Compound & Symmetry & System & Theory & Remark & Result \\
\hline
TaRe3Se6Te2 & P-6m2 & - & PET-OMat-S (machine-learned potential) & doubtful: it includes the strain energy of another functional's geometry & formation energy -0.14 eV/atom \\
Ag2CdGeSeTe3 & Ama2 & - & DFT-HSE06 & - & theoretical electronic band gap 0.47 eV \\
InGaAl2N3P & Imm2 & - & DFT-r2SCAN & - & volume 14.0 A^3/atom \\
WRu2Pt & Amm2 & -3% biaxial strain in the (001) plane, other dimensions held & DFT-HSE06 & - & theoretical electronic band gap 0.00 eV \\
Ta3Co3Cu4 & P3m1 & - & PET-OMat-S (machine-learned potential) & - & wavenumber of the lowest-lying optical phonon at the Brillouin zone centre (negative if imaginary) 27.97 cm-1 \\
Ti2SnPtS8 & P2/m & +0.5% isotropic strain within the (001) plane & HSE06+D3(BJ) & - & theoretical E_g (direct) 1.194 eV \\
Gd2S2Te & P-3m1 & - & PBEsol+U+SOC & - & maximum atom-resolved spin moment 6.833 μB; magnitude of the largest atomic orbital magnetic moment 0.007 μB \\
LiAg2VS3Se & Cm & - & vdW-DF3-opt2 & - & volume 25.8 A^3/atom \\
RaCrS2 & P4/nmm & spins ferromagnetic & DFT-HSE06 & doubtful & theoretical electronic band gap 1.04 eV \\
Ag2CuInS4 & Ama2 & - & vdW-DF-cx & - & density of states within about 0.4 eV of the Fermi energy 0.636 states/eV per atom \\
TaCr2B4 & Immm & - & DFT-PBEsol & - & density of states within about 0.2 eV of the Fermi energy 0.680 states/eV per atom \\
InGaPAs & Pmm2 & +0.8% isotropic strain within the (001) plane & DFT-PBEsol & - & volume 24.1 A^3/atom \\
PtAu2Cu4 & Cmmm & - & DFT (LDA) & - & density of states within about 0.2 eV of the Fermi energy 0.321 states/eV per atom \\
HfTiZr4Ga4 & P4/m & - & DFT-r2SCAN & - & near-E_F spin polarization -7.31 %; maximum atom-resolved spin moment 1.308 μB \\
Nb3C2 & P4/mbm & - & DFT-HSE06 & - & B_0 287 GPa \\
Hf6Ga2C & P4/mmm & - & DFT-r2SCAN & - & B_0 136 GPa \\
Nb2Ru3IrCo2 & Pmm2 & - & BEEF-vdW & - & theoretical electronic band gap 0.00 eV \\
Y2PdMn3Sn4 & P-4m2 & on the lattice of Y2PdMn3Ga4 & DFT-PBEsol & - & magnetic moment per atom 0.72 Bohr magnetons per atom \\
CoGaAl & P42/mmc & +2% uniaxial strain along [001] & MACE-MPA-0 (machine-learned potential) & - & volume 14.9 A^3/atom \\
InAl4AsSb4 & Imm2 & cell parameters taken from GaAl4AsSb4 & DFT-PBEsol & - & effective mass of electrons 0.17 m0 \\
CdCu7S5Se3 & P3m1 & - & DFT-r2SCAN & - & mass density 5.164 g/cm^3; average nearest-neighbour interatomic distance 2.276 angstrom; lattice constant a 3.765 angstrom; c-axis lattice parameter 25.00 angstrom; average nearest-neighbor distance at the 4-coordinate Cu site 2.300 angstrom \\
AgAlSiTe4 & I-4 & +1.6% uniaxial strain along [001] & SCAN+rVV10 & - & direction-averaged hole mass m_h (harmonic mean) 0.290 m0; strain energy E_s 0.759 meV per atom; σ (uniaxial, tension positive) 0.537 GPa \\
AgMnS2 & P63/mmc & cell parameters taken from AgNiS2 & DFT-HSE06 & doubtful & theoretical electronic band gap 1.31 eV \\
Si2C3 & C2/m & [100] axis strained uniaxially by +1% & PET-MAD-S 1.6+D3(BJ) (machine-learned potential) & - & strain energy E_s 1.274 meV per atom; σ (uniaxial, tension positive) 4.048 GPa \\